{"formula": "Cd6S5Se", "sg": "P3m1", "case": "As substituting for S (site 5 of 5), 20% As", "xc": "HSE06", "remark": "doubtful", "net spin magnetisation per cell [μ_B]": 0.000, "maximum atom-resolved spin moment [μ_B]": 0.000}
{"formula": "chalcopyrite InAgSe2", "sg": "I-42d, #122", "case": "neutral Se antisite on the Ag site, 32-atom cell", "xc": "HSEsol", "net spin magnetisation per cell [μ_B]": 1, "maximum atom-resolved spin moment [μ_B]": 0.362}
{"formula": "tetragonal ordered Sn0.2Si0.8C", "sg": "I-4m2, #119", "case": "B replacing C (site 3 of 3), 10% B", "xc": "LDA", "remark": "doubtful", "net spin magnetisation per cell [μ_B]": 0.378, "maximum atom-resolved spin moment [μ_B]": 0.108}
{"formula": "tetragonal ordered CsNaTe0.5S0.5", "sg": "P4mm, #99", "case": "neutral Cs vacancy (14-fold site), 24-atom cell", "xc": "PBE", "net spin magnetisation per cell [μ_B]": 0.975, "maximum atom-resolved spin moment [μ_B]": 0.078}
{"formula": "trigonal MoSeS", "sg": "P-3m1, #164", "case": "Bi replacing Mo (next to 6 S), 1 in 12", "xc": "PBEsol", "remark": "doubtful", "net spin magnetisation per cell [μ_B]": 0.084, "maximum atom-resolved spin moment [μ_B]": 0.021}
{"formula": "trigonal ordered In0.5Al0.5Sb", "sg": "P3m1, #156", "case": "neutral In vacancy, 36-atom cell", "xc": "PBEsol", "remark": "doubtful", "net spin magnetisation per cell [μ_B]": 0.116, "maximum atom-resolved spin moment [μ_B]": 0.013}
{"formula": "rhombohedral V2Nb2BaO11", "sg": "R-3m, #166", "case": "neutral Li interstitial, 32-atom cell", "xc": "PBE", "remark": "doubtful", "net spin magnetisation per cell [μ_B]": 0.242, "maximum atom-resolved spin moment [μ_B]": 0.077}
{"formula": "HfSn2S6", "sg": "C2/m", "case": "P substituting for S (next to 3 Sn), 1 in 18", "xc": "PBE+D3(BJ)", "remark": "doubtful", "net spin magnetisation per cell [μ_B]": 0.293, "maximum atom-resolved spin moment [μ_B]": 0.053}
{"formula": "rutile MgF2", "case": "neutral Mg vacancy, 24-atom cell", "xc": "PBEsol", "remark": "doubtful", "net spin magnetisation per cell [μ_B]": 2, "maximum atom-resolved spin moment [μ_B]": 0.390}
{"formula": "MnS", "sg": "R-3m", "case": "As substituting for S, 1 in 14", "xc": "PBEsol", "remark": "doubtful", "net spin magnetisation per cell [μ_B]": 0.005, "maximum atom-resolved spin moment [μ_B]": 3.937}
{"formula": "cubic ordered InAs0.25P0.75", "sg": "P-43m, #215", "case": "neutral In antisite on the As site, 32-atom cell", "xc": "PBEsol", "remark": "doubtful: the moment doesn't fit the electron count, so bands are partly filled on this k-mesh", "net spin magnetisation per cell [μ_B]": 0.887, "maximum atom-resolved spin moment [μ_B]": 0.132}
{"formula": "trigonal ordered GaSe0.25S0.75", "sg": "P3m1, #156", "case": "Br replacing Se, under -2.4% of biaxial strain in the (0001) plane, 1 in 4", "xc": "LDA", "remark": "doubtful: the moment doesn't fit the electron count, so bands are partly filled on this k-mesh", "net spin magnetisation per cell [μ_B]": 0.777, "maximum atom-resolved spin moment [μ_B]": 0.046}
{"formula": "K3BaSe2Cl", "sg": "P4/mmm", "case": "neutral K interstitial, 28-atom cell", "xc": "r2SCAN", "remark": "doubtful: the moment doesn't fit the electron count, so bands are partly filled on this k-mesh", "net spin magnetisation per cell [μ_B]": 0.750, "maximum atom-resolved spin moment [μ_B]": 0.004}
{"formula": "rhombohedral PbF2", "sg": "R-3m, #166", "case": "O replacing F, under -3% of biaxial strain in the (111) plane, 1 in 16", "xc": "LDA", "net spin magnetisation per cell [μ_B]": 1, "maximum atom-resolved spin moment [μ_B]": 0.438}
{"formula": "tetragonal RbH", "sg": "I4/mmm, #139", "case": "neutral interstitial Rb, under -2% of biaxial strain in the (001) plane, 32-atom cell", "xc": "RPBE", "remark": "doubtful", "net spin magnetisation per cell [μ_B]": 0.280, "maximum atom-resolved spin moment [μ_B]": 0.003}
{"formula": "In3GaN3As", "sg": "P3m1", "case": "neutral Ga vacancy, 32-atom cell", "xc": "PBEsol", "remark": "doubtful", "net spin magnetisation per cell [μ_B]": 0.177, "maximum atom-resolved spin moment [μ_B]": 0.021}
{"formula": "TaNbO5", "sg": "Pm", "case": "neutral O vacancy (next to 2 Nb), 28-atom cell", "xc": "optB88-vdW", "remark": "doubtful: the moment doesn't fit the electron count, so bands are partly filled on this k-mesh", "net spin magnetisation per cell [μ_B]": 0.666, "maximum atom-resolved spin moment [μ_B]": 0.233}
{"formula": "rhombohedral MnSe", "sg": "R-3m, #166", "case": "neutral Se vacancy, 28-atom cell", "xc": "TPSS", "net spin magnetisation per cell [μ_B]": 0.000, "maximum atom-resolved spin moment [μ_B]": 4.234}
{"formula": "monoclinic ordered YSc0.5In0.5N2", "sg": "Cm, #8", "case": "Ba replacing Y (site 2 of 2), 25% Ba", "xc": "mBJ", "net spin magnetisation per cell [μ_B]": 1, "maximum atom-resolved spin moment [μ_B]": 0.438}
{"formula": "Al5GaN4P2", "sg": "P31m", "case": "Pb substituting for Al (3-fold site), 20% Pb", "xc": "PBEsol0", "remark": "doubtful", "net spin magnetisation per cell [μ_B]": 0.035, "maximum atom-resolved spin moment [μ_B]": 0.008}
{"formula": "cubic VTl3Se4", "sg": "I-43m, #217", "case": "As replacing Se, 1 in 16", "xc": "mBJ", "net spin magnetisation per cell [μ_B]": 1.001, "maximum atom-resolved spin moment [μ_B]": 0.243}
{"formula": "monoclinic Ge2Si", "sg": "C2/m, #12", "case": "neutral Ge vacancy (next to 3 Ge and 1 Si), under +0.5% of biaxial strain in the (001) plane ({311} on the underlying cubic axes), 36-atom cell", "xc": "PBEsol", "remark": "doubtful", "net spin magnetisation per cell [μ_B]": 0.250, "maximum atom-resolved spin moment [μ_B]": 0.032}
{"formula": "monoclinic ordered In0.8Al0.2P0.2As0.8", "sg": "Cm, #8", "case": "neutral As vacancy (site 2 of 4), 30-atom cell", "xc": "WC", "remark": "doubtful", "net spin magnetisation per cell [μ_B]": 0.000, "maximum atom-resolved spin moment [μ_B]": 0.000}
{"formula": "orthorhombic CsCNS", "sg": "Pnma, #62", "case": "Ga replacing C, 1 in 8", "xc": "PW91", "net spin magnetisation per cell [μ_B]": 1, "maximum atom-resolved spin moment [μ_B]": 0.773}
{"formula": "Mo2S3Se", "sg": "P3m1", "case": "neutral S-on-Mo antisite (next to 6 S), 24-atom cell", "xc": "PBE+D3(BJ)", "remark": "doubtful: the moment doesn't fit the electron count, so bands are partly filled on this k-mesh", "net spin magnetisation per cell [μ_B]": 0.856, "maximum atom-resolved spin moment [μ_B]": 0.146}
{"formula": "trigonal AlIn2PAs2", "sg": "P3m1, #156", "case": "neutral As vacancy (next to 1 Al and 3 In), 24-atom cell", "xc": "PBEsol", "remark": "doubtful: the moment doesn't fit the electron count, so bands are partly filled on this k-mesh", "net spin magnetisation per cell [μ_B]": 0.510, "maximum atom-resolved spin moment [μ_B]": 0.034}
{"formula": "rhombohedral ordered Na0.5Li0.5TaO3", "sg": "R3, #146", "case": "neutral Ta vacancy (site 1 of 2), 40-atom cell", "xc": "mBJ", "net spin magnetisation per cell [μ_B]": 1, "maximum atom-resolved spin moment [μ_B]": 0.309}
{"formula": "monoclinic NaSi2N3", "sg": "Cm, #8", "case": "neutral Na vacancy, 36-atom cell", "xc": "PBEsol", "remark": "doubtful: it relaxed to a cell whose proportions differ from the given one's by over 8%", "net spin magnetisation per cell [μ_B]": 0.303, "maximum atom-resolved spin moment [μ_B]": 0.031}
{"formula": "rhombohedral MgB2TiO6", "sg": "R-3, #148", "case": "Al replacing Ti, 1 in 4", "xc": "PBE", "net spin magnetisation per cell [μ_B]": 0.997, "maximum atom-resolved spin moment [μ_B]": 0.067}
{"formula": "MoTe2", "case": "As replacing Te in a sheet, 12.5% As", "xc": "PBEsol", "remark": "doubtful: the moment doesn't fit the electron count, so bands are partly filled on this k-mesh", "net spin magnetisation per cell [μ_B]": 0.603, "maximum atom-resolved spin moment [μ_B]": 0.100}
{"formula": "monoclinic Sn3HfS8", "sg": "P2/m, #10", "case": "As replacing S (site 2 of 4), 6.25% As", "xc": "vdW-DF2", "remark": "doubtful", "net spin magnetisation per cell [μ_B]": 0.226, "maximum atom-resolved spin moment [μ_B]": 0.090}
{"formula": "polar orthorhombic ZrO2", "case": "neutral Zr vacancy, 24-atom cell", "xc": "r2SCAN", "net spin magnetisation per cell [μ_B]": 4, "maximum atom-resolved spin moment [μ_B]": 0.852}